DFT results

When Rb2GaTiCl6 (No. 12) is calculated with hybrid DFT (HSE06), the sizes of the largest moments within atomic spheres (Ti) is 0.83 μB.
When BaNi2In8O15 (Cmc21) is calculated with hybrid DFT (HSE06), the sizes of the largest moments within atomic spheres (Ni) is 1.70 μB.
When Cr4OF11 (No. 1) is calculated with hybrid DFT (HSE06), the sizes of the largest moments within atomic spheres (Cr) is 2.43 μB and the sizes of the largest moments within atomic spheres (O) is 0.48 μB.
When Sr2PtAlO6 (No. 166) is calculated with hybrid DFT (HSE06), the sizes of the largest moments within atomic spheres (Pt) is 0.27 μB and the sizes of the largest moments within atomic spheres (O) is 0.20 μB.
We ran hybrid DFT (HSE06) on Y4U2O11 (C2) and found that its sizes of the largest moments within atomic spheres (U) is 0.88 μB.
When CaPbVCl6 (P-31c) is calculated with hybrid DFT (HSE06), the sizes of the largest moments within atomic spheres (V) is 2.50 μB.
We ran hybrid DFT (HSE06) on C14H8CuF4O5 (No. 2) and found that its sizes of the largest moments within atomic spheres (Cu) is 0.75 μB.
When Mg(VO)2(PO4)2 (No. 5) is calculated with hybrid DFT (HSE06), the sizes of the largest moments within atomic spheres (V) is 0.70 μB.
We ran hybrid DFT (HSE06) on Ag(NO3)2 (No. 15) and found that its sizes of the largest moments within atomic spheres (Ag) is 0.50 μB.
We ran hybrid DFT (HSE06) on CdNi4O8 (No. 166) and found that its sizes of the largest moments within atomic spheres (Ni) is 1.70 μB.
We ran hybrid DFT (HSE06) on double perovskite Ca2CoReO6 and found that its sizes of the largest moments within atomic spheres (Co) is 2.60 μB and its sizes of the largest moments within atomic spheres (Re) is 0.41 μB.
When Cr2O(PO4)2 (No. 62) is calculated with hybrid DFT (HSE06), the sizes of the largest moments within atomic spheres (Cr) is 1.96 μB and the sizes of the largest moments within atomic spheres (O) is 0.14 μB.
When SrFe3(CO3)4 (No. 146) is calculated with hybrid DFT (HSE06), the sizes of the largest moments within atomic spheres (Fe) is 3.47 μB.
We ran hybrid DFT (HSE06) on TiNbO4 (No. 14) and found that its sizes of the largest moments within atomic spheres (Ti) is 0.67 μB.
We ran hybrid DFT (HSE06) on NaMo3O4(PO4)3 (No. 2) and found that its sizes of the largest moments within atomic spheres (Mo) is 0.42 μB.
When Y2NiAlO6 (No. 14) is calculated with hybrid DFT (HSE06), the sizes of the largest moments within atomic spheres (Ni) is 0.91 μB.